Sn(SCN)2 (P-1); r2SCAN+rVV10; wavenumber of the softest optical phonon 41 cm^-1; maximum phonon frequency ω_max at Γ (with NAC) 2182 cm^-1; total width of the hyperbolic bands 257 cm^-1; lowest polar phonon frequency 56 cm^-1
Bi2GeTeSe3 (R3m, #160); HSE; calculated band gap 0.7 eV
Th6Si5Te3 (R-3m, #166); r²SCAN; average volume per atom 27 Å³ per atom
TaGe2 (I4/mmm); r2SCAN+rVV10; density 11.32 g/cm³; E_compound − E_competing phases 51 meV atom⁻¹; energy of cohesion 5.67 eV per atom; DOS at the Fermi level 0.25 per eV per atom; vs experiment: TaGe2 (CrSi2 type, P6222): density = 11.28 g/cm³ (pycnometric)
AgSr2BiS4 (Cmmm, #65); r²SCAN; ΔE_f -1.4 eV per atom
Ag2Cd5In4Se12 (I222, #23); HISS; calculated E_g (HISS) 1.75 eV; calculated HISS minimum direct gap minus fundamental gap 0.00 eV
ThPtP (P-6m2, #187); r²SCAN; average volume per atom 20 Å³ per atom
NbOBrCl (C2/c, #15), gap: HSE06, wavelength: 496, thickness: 500; r2SCAN with independent particles and HSE06's gap; absorption coefficient at 496 nm 0.60 per μm; photovoltaic efficiency limit for an absorber thickness of 500 nm 12.3 %; ion-clamped dielectric constant within the independent-particle approximation (IPA) 5.04
TbScTa2O8 (C2, #5); GGA-PBEsol; average volume per atom 12 Å³ per atom
Li2SbAs (P21/c); r²SCAN; static dielectric constant ε_0 21
Nb3Si2 (P4/mbm, #127); r2SCAN+rVV10; average volume per atom 16 Å³ per atom
SrPdN (P42/mmc, #131); r²SCAN; calculated band gap 0.0 eV